## SrPbMo2O8 (space group I-4)
DFT (PBEsol) results
electron effective mass m*: 1.67 m_0

## Cr$_2$Rh$_5$Pt (space group #139)
DFT (LDA) results
total magnetic moment per atom: 0.34 μ_B/atom

## BaYAlO4 (space group Imma), on the lattice of BaScAlO4
DFT (PBEsol) results
electron effective mass m*: 0.56 m_0

## Pd$_4$Mn$_5$ (space group #71)
MACE-MPA-0 (machine-learned potential) results
remark: not the ground state
Hill-averaged shear modulus G$_H$: 41.44 GPa
VRH-averaged elastic modulus E: 107.8 GPa
polycrystalline Poisson's ratio ν (Hill average): 0.300
longitudinal wave velocity of the polycrystalline aggregate: 4.105 km/s
transverse wave speed c$_T$ in a polycrystalline solid: 2.194 km/s
θ$_D$ from the mean sound velocity: 295.8 K

## Cd3Zn5S6Te2 (space group P3m1), +1.6% biaxial strain in the (0001) plane, other dimensions held
hybrid DFT (HSE06) results
theoretical VBM–CBM gap: 1.16 eV

## Y2PdZnO6 (space group R-3)
DFT (PBEsol) results
bulk modulus: 119 GPa

## CI$_2$Se$_4$ (space group #33)
rVV10 results
remark: doubtful: it relaxed to a cell whose proportions differ from the given one's by over 8%
reciprocal of the direction-averaged inverse hole effective mass: 1.864 m_0

## BaPtSi (space group #198)
DFT (PBEsol) results
ΔE$_f$: -0.99 eV atom⁻¹